r²SCAN gives the Va_Zr defect in zircon-type ZrSiO4 (spin state with total moment 1 μB for defect charge -1 and 0 μB for defect charge -2) (remark: one charge is never the lowest (negative U); such energies were too low in their lab check) a vertical emission energy for radiative capture of an electron by the defect in charge state -1 of 3.37 eV and a vertical photoionisation energy for hole release from charge state -1 of 1.87 eV.

r2SCAN-D4/SMD//B3LYP-D4 with no outer waters predicts that the aqueous conversion of [LaCl2(OH)(H2O)4] (distorted pentagonal bipyramidal, singlet) to [LaCl2(OH)(H2O)5] (dodecahedral, singlet) (reaction balanced with liquid water) (remark: not checked against measurements) has a standard free energy change ΔG° at 25 °C of 2.5 kJ mol⁻¹.

optB88-vdW//rev-vdW-DF2 gives Mo(C6H6)2* on NH-precovered Mo(321), 10.8 NH nm⁻² (periodic surface cell of 1.67 square nanometres) (remark: the same calculation in rev-vdW-DF2 missed its lab check on clean surfaces; an adsorbed state may be short-lived; it may split as it lands) an adsorption energy E_ads (negative = bound) of -0.75 eV.

r2SCAN+rVV10 predicts that a single nickel atom on the (0001) face of zinc has an adatom–Zn bond length (shortest) at the lowest-barrier diffusion transition state of 2.22 Å, a transition-state height above the clean surface's topmost atom, for the lowest-barrier hop of 1.41 Å, a net atomic charge from Bader analysis at the saddle of the easiest hop of -0.22 e and an absolute Hirshfeld spin moment of the adatom at the saddle point of the easiest hop of 0.00 μB.